Formula; Space group; System; Method; Remark; Result
tetragonal WMoPd4; P4/mmm; (101) surface plane, d_slab = 10.6 Å; HSE06; -; theoretical Eg 0.00 eV
orthorhombic CdZn2STe2; Imm2; (010) surface plane, d_slab = 12.8 Å; PBEsol; -; surface formation energy 0.35 J/m²
rhombohedral Sn3P4; R-3m; neutral P vacancy defect (VP) (site 2 of 2), periodic cell with 28 atoms; r2SCAN; -; largest displacement magnitude among host-lattice atoms 1.772 angstrom
Ta3W2N5; Amm2; neutral Ta vacancy (site 3 of 3), 50-atom cell; r2SCAN; -; DOS near EF (about ±0.4 eV) 0.270 states/eV per atom
trigonal Mg2Ag3In; P-3m1; (11-20) surface plane, d_slab = 4.7 Å; PBEsol; -; surface formation energy 0.84 J/m²
monoclinic Fe5Co3B4; Cm; neutral B vacancy defect (VB) (next to 2 B, 1 Co and 7 Fe), periodic cell with 36 atoms; PBEsol; -; "DOS near EF (about ±0.4 eV) 0.833 states/eV per atom; spin polarization near the Fermi level -17.35 %; total spin moment per cell 35.39 μ_B; largest local spin magnetic moment μ_spin 2.177 μ_B"
YPtAg; Cmcm; (010) surface, 14.3 Å film; BEEF-vdW; doubtful: it includes the strain energy of another functional's geometry; surface formation energy 1.51 J/m²
tetragonal RuIr3; P4/mmm; Au replacing Ir (AuIr) (next to 8 Ir and 4 Ru), site fraction 1/24; HSE06; -; DOS near EF (about ±0.4 eV) 0.712 states/eV per atom